Within PBEsol on r2SCAN geometries, Al substituting for Nb in Nb2N in P-31m (remark: not checked against measurements) is found to have a solution energy of Al relative to bulk Al and bulk Nb of 1.31 eV.

Within DFT (PBEsol), the band of the antisymmetric Si-H stretch of SiH3 bonded to Ge (2 modes per cell) at the reacting site after the step SiH3CH3(g) → SiH3* + CH3* (at the two atoms of one dimer (bare Ge and bare Ge)) on Si(001)-2×1 with adsorbed H on all spectator sites (A_cell = 2.4 nm²) (remark: the product may have lower forms) is found to have a harmonic vibrational frequency (intensity-weighted average) of 2148 cm-1.

An In atom (neighbours O at 2.14, 2.15, 2.16, 2.17, 2.21 and 2.27 Å; nearest metal Zn at 3.20 Å; 4.55 Å from the defect) at an O vacancy (charge +1; the missing O was bonded to 2 In and 2 Zn; nearest metals In at 1.9 Å, Zn at 2.2 Å, In at 2.3 Å, Zn at 2.6 Å and In at 3.4 Å) in amorphous In-Ga-Zn oxide (In:Ga:Zn = 4:2:3) was studied in HSE06 on r2SCAN geometries (remark: not checked against measurements; a learned potential made the glass; this method's Ga and In couplings were 30 to 70% too small in two measured radicals; the isotropic part lacks core polarization; this form is never the stable one in HSE06), where its isotropic part of the ¹¹⁵In hyperfine tensor equals 38.2 MHz, its A_min(¹¹⁵In) (hyperfine principal value of smallest magnitude) equals 36.0 MHz, its intermediate-magnitude principal value of the ¹¹⁵In hyperfine tensor equals 36.3 MHz and its largest-magnitude principal value of the ¹¹⁵In hyperfine tensor equals 42.3 MHz.

Zr vacancy in Al3Zr in Pm-3m was studied in DFT (r2SCAN) (remark: not checked against measurements), where its migration activation volume equals 6.3 Å3, its Vineyard attempt frequency equals 160 THz and its magnitude of the unstable-mode frequency at the saddle point equals 2.5 THz.

Within DFT (PBEsol), the A step (close-packed, with a square microfacet) on the (111) surface of NiSi2 (fluorite structure, unreconstructed, terrace ending in a whole Si-Ni-Si layer, one layer high, from the vicinal (113) surface with terraces 5.5 Å wide, second lowest-energy edge termination in PBEsol at midway chemical potentials, whose least coordinated atom is Si with 5 neighbours, with 1 more Si atom per period than the crystal and its terraces would have, for the Si atom with 5 neighbours within 2.80 Å) is found to have a displacement Δz from the ideal bulk site along the outward normal of the vicinal surface of -0.19 Å and a mean bond strain with respect to the bulk crystal of -2.6 %.

A Ru interstitial defect in zinc blende GeSi in F-43m was studied in hybrid DFT (HSE06) (remark: a lower state may be missing; less sure for a partly filled d or f shell; a charge may not be stable; this method missed its lab check), where its charge-state transition level (1+/0) referenced to the VBM equals 0.01 eV and its charge-state transition level (1+/0) under the CBM equals 1.08 eV.

Within HSE06 on r2SCAN+rVV10 geometries, polar o-ZrO2 with 6.25% of the cations replaced by Ge (film orientation (111), biaxial strain 0%, one Zr30Ge2O64 SQS, switching path: uniform, via Pbcm, oxygen through the cation planes) is found to have a calculated bandgap (at the transition state) of 5.11 eV.

Within transition-state theory on optB88-vdW//r2SCAN+rVV10, the reaction O-H* + HfCp(OMe)3 → O-Hf(OMe)3* + CpH (HfCp(OMe)3 = (cyclopentadienyl)trimethoxohafnium) on amorphous HfO2 surface with an OH density of 6.7 nm⁻² (cell footprint 1.19 nm², gas pressure set to 10 Pa) (remark: r2SCAN+rVV10 missed its lab check on sticking probabilities; one patch of a glass that a learned potential made; with estimated vibrations) is found to have a log10 of the net rate per site in s⁻¹ at 150 °C, for this reaction in the absence of competing ones of 2.5, a log10 of the net rate per site in s⁻¹ at 250 °C, for this reaction in the absence of competing ones of 4.0, a log10 of the net rate per site in s⁻¹ at 350 °C, for this reaction in the absence of competing ones of 4.1 and a log10 of the net rate per site in s⁻¹ at 450 °C, for this reaction in the absence of competing ones of 3.8.

Within r2SCAN+rVV10, tetragonal (P42/nmc) ZrO2 with Ca on 6.25% of the cation sites and compensating vacancies on 3.12% of the O sites (clamped to the polar phase's (111) plane at -2% biaxial strain, in its own lowest orientation, one quasi-random Zr30Ca2O62 cell) (remark: the tetragonal cell is distorted, and is tetragonal only on average) is found to have an effective coordination number of calcium of 6.9, a mean bond length around Ca of 2.351 Å, an effective coordination number of zirconium of 6.8, a mean bond length around Zr of 2.148 Å, an effective coordination number of oxygen of 3.5 and a mean bond length around O of 2.157 Å.

A Hf atom (in Cl3Hf; bonded to 3 Cl, and to 3 Ru of the surface) of the adsorbed product of the step HfCl4 → HfCl3* + Cl* on clean Ru(0001) (coverage = 0.99/nm2) was studied in PBEsol ΔSCF on r2SCAN+rVV10 geometries (remark: its lab check passed, but had no case like this; its calibration, in a metal, may not carry over; the product may have lower forms; less sure for a transition metal in a compound), where its Hf 4f7/2 core-level binding energy relative to EF (calibrated against one experimental peak) equals 15.41 eV.

The ligand transfer F* + SiHCl(CH3)2 → Cl* + SiHF(CH3)2, which hands Cl to a top Zr atom (originally bonded to 6 F) on β-ZrF4(100) slab (A = 1.54 nm² per surface cell) was studied in r2SCAN+rVV10, where its QTAIM charge of the reacting Zr atom in the transition state equals 2.85 e, its QTAIM charge of the reacting F atom in the transition state equals -0.80 e, its QTAIM charge of the reacting Si atom in the transition state equals 2.88 e and its QTAIM charge of the reacting Cl atom in the transition state equals -0.63 e.

Within B2GP-PLYP-D3(BJ)//ωB97X-D3(BJ), the gas-phase ion-pair formation e⁻ + Mg(NEtMe)(OH) → Mg(OH)⁻ + NEtMe⁺ (rearranged) + e⁻ (remark: not checked against measurements) is found to have an Eth (thermochemical, 0 K) of 7.02 eV.